DFT results

Ni2Al3 in P4/mmm, no. 123, using the Fe3Ni2 cell parameters by PBE → average nearest-neighbor distance 2.482 Å, mean Al-site bond distance (CN = 12) 2.555 Å
L12 MnZn3 in Pm-3m, on the lattice of TiZn3 by PBEsol → average nearest-neighbor distance 2.729 Å, mean Mn-site bond distance (CN = 12) 2.729 Å
GaInPSb in R3m, no. 160, using the InGaAsSb cell parameters by PBEsol → average nearest-neighbor distance 2.517 Å, mean P-site bond distance (CN = 4) 2.567 Å
FeC2N2S2 in P-1, no. 2, (001) plane strained biaxially by +1.6%, remaining dimensions unchanged by rVV10 → average nearest-neighbor distance 1.421 Å, minimum first-shell distance around C 1.177 Å, distance from carbon to the furthest atom in its first coordination sphere 1.177 Å